DFT results

crystal & space group & experimental value & method & remark & enthalpy of formation [eV per atom] \\
\hline
CsRbPb2Bi2 & Imm2 & - & r2SCAN meta-GGA & - & -0.40 \\
S4Ta3 & No. 176 & - & rMS-RPBEl & doubtful: it includes the strain energy of another functional's geometry & -0.89 \\
CuHf4Rh & No. 123 & - & r2SCAN meta-GGA & - & -0.39 \\
BaMn2PAs & I4mm & - & DFT (PBEsol) & - & -0.72 \\
InPr2Pt2 & No. 127 & - & DFT (PBEsol) & - & -0.95 \\
PRhSe & No. 198 & - & BEEF-vdW & - & -0.58 \\
AsCa4H4P3Zn4 & No. 8 & - & r2SCAN meta-GGA & - & -0.82 \\
Fr3Lu2S6Y & No. 12 & - & r2SCAN meta-GGA & - & -2.08 \\
CrMoN4W2 & No. 187 & - & HSE06 hybrid DFT & doubtful: it includes the strain energy of another functional's geometry & -0.08 \\
Co6Cu5Ru3 & No. 156 & - & DFT (PBEsol) & doubtful & 0.15 \\
S8SnVW2 & No. 44 & - & r2SCAN+D3(BJ) & - & -0.75 \\
AsBa & No. 189 & - & r2SCAN meta-GGA & - & -1.31 \\
CaCu2Ge6Pd4Sr3 & No. 8 & - & r2SCAN meta-GGA & - & -0.64 \\
Ga4P2SbAs & Pm & - & DFT (PBEsol) & - & -0.26 \\
Au16Pd3PtU4 & No. 215 & - & DFT (PBEsol) & - & -0.08 \\
AlIn3Mn6Sn2Zr & No. 187 & - & DFT (PBEsol) & - & -0.01 \\
InGa2Al2BAs6 & Cm & - & PET-OMAD-S (machine-learned potential) & - & -0.18 \\
Ag8Pd & No. 139 & - & r2SCAN+rVV10 & doubtful: it includes the strain energy of another functional's geometry & -0.03 \\
Pt2S2Se4Sn & No. 12 & - & rVV10 & - & -0.42 \\
CaGe2NiRu & No. 119 & - & vdW-DF-C09 & doubtful: it includes the strain energy of another functional's geometry & -0.53 \\
CdP2Sn chalcopyrite & - & formation enthalpy = -89.8 kJ/mol & LAK & - & -0.22 \\
Sr2In3Bi2 & C2/m & - & r2SCAN meta-GGA & doubtful: it includes the strain energy of another functional's geometry & -0.51 \\
CdIn4As4Se & R3m & - & DFT (PBEsol) & - & -0.26 \\
BaNbO6Rh & No. 149 & - & r2SCAN meta-GGA & - & -2.14 \\